DFT results

When SiO2 (amorphous) is measured, the electron affinity is 0.9 eV (300 K, approximate). With r2SCAN meta-GGA, we obtain for the (0001) face of low quartz (silicon dioxide) (5.5 Å film) an electron affinity of 4.37 eV.

As measured, VSi2 (P6222) has a work function of 3.2 eV (298 K). With DFT-LDA, we obtain for the (0001) face of hexagonal vanadium disilicide (10.6 Å film) (remark: doubtful) a work function of 4.38 eV.

Calculations on ordered Zn0.5Cd0.5Te (space group P-4m2) with GGA-PBEsol yield a density of 5.854 g/cm³, a mean distance to the nearest neighbour of 2.678 Å, a mean distance from Cd to its 4 nearest neighbours of 2.785 Å and a mean distance from Zn to its 4 nearest neighbours of 2.642 Å.

Calculations on TiGeSi (space group F222) with GGA-PBEsol yield a density of states within about 0.4 eV of the Fermi level of 0.353 states/eV per atom.

Experimentally, Zr (P63/mmc) has a work function of 4.05 eV (thermionic). Calculations on the (0001) face of hcp zirconium (7.7 Å film) with GGA-PBE yield a work function of 4.20 eV.

With r2SCAN meta-GGA, we obtain for the (001) face of KSbS2 (space group C2/c) (8.8 Å film) a mean distance to the nearest neighbour of 2.611 Å, a distance between the film's outermost nuclei of 6.450 Å and a shortest distance between two atoms of 2.352 Å.

With SCAN, we obtain for a neutral phosphorus vacancy defect in Nb2CP MAX phase (32-atom cell) a density of states within about 0.4 eV of the Fermi level of 0.364 states/eV per atom.

Calculations on TaNbN (space group P4/nmm) with GGA-PBEsol yield a lattice constant a of 3.120 Å, a lattice constant c of 7.907 Å, a density of 12.42 g/cm³, a mean distance to the nearest neighbour of 2.199 Å and a shortest distance between two atoms of 2.196 Å.